Simulation summary

1. InGaZnO4 in the amorphous phase, In atom (with a share of the trapped electrons; neighbours O at 2.18, 2.22, 2.25, 2.25 and 2.34 Å; nearest metal In at 3.04 Å; 5.46 Å from the defect) at interstitial H (charge -1; as a hydroxyl; nearest metals Zn at 2.6 Å, Zn at 2.7 Å, In at 2.7 Å, In at 2.9 Å and Zn at 3.4 Å): r²SCAN (remark: such values missed their lab check, which had only other elements; a learned potential made the glass; it may ionize in a larger cell; metals trap two of the electrons, and in HSE06 such forms are almost never as stable as charge +1) QCC C_Q for In-115 157 MHz, EFG asymmetry parameter η 0.23
2. In2O3 in the amorphous phase, In atom (bonded to 5 O; 2.76 Å from the defect) at an O vacancy holding two H (charge +2; as one H on metal and a hydroxyl; the missing O was bonded to 4 In; nearest metals In at 2.0 Å, In at 2.3 Å, In at 2.4 Å, In at 3.0 Å and In at 3.7 Å): HSE06 on r²SCAN geometries (remark: such values missed their lab check, which had only other elements; a learned potential made the glass) QCC C_Q for In-115 -335 MHz